Simulation summary

ordered In0.75Al1.25O3 (Ia-3d, no. 230) | LDA | R(58.4 nm) from TDDFT 13.8 % | R(30.4 nm) from TDDFT 0.94 % | TD-DFT optical penetration depth δp at λ = 58.4 nm 7.9 nm | TD-DFT optical penetration depth δp at λ = 30.4 nm 14.6 nm
Ti5Si3 (P63/mcm) | LDA | R(58.4 nm) from TDDFT 8.1 % | R(30.4 nm) from TDDFT 1.49 % | TD-DFT optical penetration depth δp at λ = 58.4 nm 42.0 nm | TD-DFT optical penetration depth δp at λ = 30.4 nm 10.0 nm
ZrNb3C4 (R-3m, no. 166) | LDA | R(58.4 nm) from TDDFT 28.8 % | R(30.4 nm) from TDDFT 4.69 % | TD-DFT optical penetration depth δp at λ = 58.4 nm 7.8 nm | TD-DFT optical penetration depth δp at λ = 30.4 nm 6.1 nm
NaLi2Ag2 (P4/mmm, no. 123) | r²SCAN | R(58.4 nm) from TDDFT 0.70 % | R(30.4 nm) from TDDFT 0.25 % | TD-DFT optical penetration depth δp at λ = 58.4 nm 30.7 nm | TD-DFT optical penetration depth δp at λ = 30.4 nm 24.9 nm
GdTe2 (Immm, no. 71) | r²SCAN | R(58.4 nm) from TDDFT 1.58 % | R(30.4 nm) from TDDFT 0.26 % | TD-DFT optical penetration depth δp at λ = 58.4 nm 54.2 nm | TD-DFT optical penetration depth δp at λ = 30.4 nm 32.4 nm
LiBa3Ir2O9 (P6_3/mmc, no. 194) | LDA | R(58.4 nm) from TDDFT 20.1 % | R(30.4 nm) from TDDFT 1.49 % | TD-DFT optical penetration depth δp at λ = 58.4 nm 4.3 nm | TD-DFT optical penetration depth δp at λ = 30.4 nm 20.4 nm
HoNiO3 (Pnma, no. 62) | LDA | R(58.4 nm) from TDDFT 9.8 % | R(30.4 nm) from TDDFT 3.43 % | TD-DFT optical penetration depth δp at λ = 58.4 nm 7.2 nm | TD-DFT optical penetration depth δp at λ = 30.4 nm 9.1 nm
CaCoRuO5 (P-1, no. 2) | r²SCAN | R(58.4 nm) from TDDFT 7.2 % | R(30.4 nm) from TDDFT 1.92 % | TD-DFT optical penetration depth δp at λ = 58.4 nm 8.4 nm | TD-DFT optical penetration depth δp at λ = 30.4 nm 13.6 nm
YAl2Si2 (P-3m1, no. 164) | LDA | R(58.4 nm) from TDDFT 1.7 % | R(30.4 nm) from TDDFT 0.63 % | TD-DFT optical penetration depth δp at λ = 58.4 nm 159.9 nm | TD-DFT optical penetration depth δp at λ = 30.4 nm 43.5 nm